When Ge–Ge bond scission in the Ge model cluster Ge(GeH3)2(OH)–GeH3 by F⁻(aq) (3 additional explicit water molecules, 1 M etchant, direct pathway without adduct formation) is calculated with ωB97M-V/SMD//B3LYP-D4 (remark: this method missed its lab check), the Gibbs energy of the reactant complex relative to the separated reactants (25 °C) is 27.3 kJ/mol, the Gibbs energy of the intermediate relative to the separated reactants (with the bond broken and a new group on the center, 25 °C) is 107.6 kJ/mol, the Gibbs energy of the second transition state relative to the separated reactants (H transfer, 25 °C) is 129.8 kJ/mol and the Gibbs energy of the product complex relative to the separated reactants (25 °C) is 56.1 kJ/mol.
When the reaction [C4H12NSi]H* + Ru(EtCp)2 → [C4H12NSi]Ru(EtCp)* + EtCpH (Ru(EtCp)2 = bis(ethylcyclopentadienyl)ruthenium) at a full inhibitor layer of bis(dimethylamino)dimethylsilane (bound by SiMe2(NMe2)2 + 2 H* → SiC4H13N* + C2H7N; 2.0 per nm²) on amorphous WO3 with 4.1 × 10¹⁴ OH/cm² (model of W native oxide) (1.46 nm² periodic slab, gas held at 10 Pa) is calculated with transition-state theory on rev-vdW-DF2//r2SCAN+rVV10 (remark: not checked against measurements; a structure isn't fully relaxed; from a constrained structure, not a true saddle; one patch of a glass that a learned potential made; the final products' energy is unknown; with estimated vibrations), the log10 of the net rate per site in s⁻¹, ignoring competing reactions (150 °C) is -49.1, the log10 of the net rate per site in s⁻¹, ignoring competing reactions (250 °C) is -40.0 and the log10 of the net rate per site in s⁻¹, ignoring competing reactions (350 °C) is -33.7.
We ran HSE06 (partly with r2SCAN force constants) + T-matrix and Boltzmann transport on interstitial W in diamond cubic Si (space group Fd-3m) (neutral, 1e20 defects/cm³) (remark: the same calculation in r2SCAN missed its lab check; from a small supercell, whose images affect the defect strongly) and found that its mean phonon-defect scattering rate (1 THz) is 1.3 ns⁻¹, its mean phonon-defect scattering rate (1.5 THz) is 8.8 ns⁻¹, its mean phonon-defect scattering rate (2 THz) is 42 ns⁻¹, its mean phonon-defect scattering rate (3 THz) is 300 ns⁻¹, its mean phonon-defect scattering rate (4 THz) is 240 ns⁻¹ and its mean phonon-defect scattering rate (6 THz) is 210 ns⁻¹.
When the gas-phase dissociative ionization e⁻ + ZrHCl2 → ZrHCl + Cl⁺ + 2 e⁻ is calculated with B2GP-PLYP-D3(BJ)//ωB97X-D3(BJ) (remark: not checked against measurements), the thermochemical threshold energy at 0 K is 18.27 eV.